Formula	Symmetry	System	Theory	Remark	Enthalpy of formation [eV per atom]	measured
Mg2GeSiO6	No. 146	-	WC	doubtful: it includes the strain energy of another functional's geometry	-2.5	-
CaMg2I6	No. 12	sheet, layer count 1	MACE-MPA-0+D3(BJ) (machine-learned potential)	-	-1.5	-
IrCo3Si4	No. 146	-	r2SCAN+rVV10	-	-0.5	-
InGa4Sb5	No. 160	-	PBE	-	-0.1	-
GeSiO4	No. 150	-	rSCAN	doubtful: it includes the strain energy of another functional's geometry	-2.4	-
Nb3Co8	No. 12	-	PBE	-	-0.1	-
Hf2Si	No. 140	-	SevenNet-0 (machine-learned potential)	-	-0.7	formation enthalpy -190 kJ/mol, or -0.65 eV/atom (298 K)
perovskite SrTaNO2	-	-	PBEsol	-	-2.5	-
ZnGeO3 ilmenite	-	-	r2SCAN	doubtful: it includes the strain energy of another functional's geometry	-1.7	-
A-La2O3	-	-	RPBE+D3	doubtful: it includes the strain energy of another functional's geometry	-3.4	formation enthalpy -430.5 kcal/mol (298 K)
FePbGeTaO6	No. 216	-	BLYP	doubtful	-1.8	-
PdNiGe	No. 31	-	r2SCAN	doubtful: it includes the strain energy of another functional's geometry	-0.3	-
SnGeSi2O8	No. 5	-	TPSS	doubtful: it includes the strain energy of another functional's geometry	-2.2	-
Cd2ZnTe3	No. 156	-	AM05	doubtful: it includes the strain energy of another functional's geometry	-0.3	-
Pd2TeSeS2	No. 4	-	LDA	doubtful: it includes the strain energy of another functional's geometry	-0.3	-
HfPtSi	No. 62	-	PBE	doubtful: it includes the strain energy of another functional's geometry	-1.1	-